Simulation summary

According to r2SCAN+U, NiFe2(PO4)2 in No. 14 has a bulk modulus of 101 GPa.

At the DFT-r2SCAN level, Y3Rh2PtZn3 in No. 189 shows a bulk modulus of 109 GPa.

At the DFT-r2SCAN level, Pd5AgSb in No. 123 shows a bulk modulus of 146 GPa.

At the r2SCAN+rVV10 level, Rb2MnTe2 in Ibam shows a bulk modulus of 19 GPa.

At the DFT-r2SCAN level, Er3Pt4 in No. 148 shows a bulk modulus of 131 GPa.

According to DFT-r2SCAN, YSc2As in No. 63 has a bulk modulus of 72 GPa.

At the DFT-r2SCAN level, FeCo3 in No. 10 shows a bulk modulus of 202 GPa.

According to DFT-r2SCAN, LaTaO4 in C2/c has a bulk modulus of 137 GPa.

According to DFT-r2SCAN, VCoRhIr in No. 47 has a bulk modulus of 260 GPa.

At the DFT-r2SCAN level, InAl2N3 in No. 9 shows a bulk modulus of 184 GPa.

According to DFT-r2SCAN, NiRuIrPt in No. 99 has a bulk modulus of 286 GPa.

According to DFT-r2SCAN, Y2RuPt3Ge4 in P-4m2 has a bulk modulus of 153 GPa.

According to DFT-r2SCAN, ScZr2Rh in P4mm has a bulk modulus of 104 GPa.

According to r2SCAN+rVV10, CrPTeS3 in No. 12 has a bulk modulus of 27 GPa.

At the DFT-r2SCAN level, Pd9ZnIn2 in No. 123 shows a bulk modulus of 164 GPa.

According to r2SCAN+rVV10, CuC10N4H4S4Cl2 in No. 2 has a bulk modulus of 19 GPa.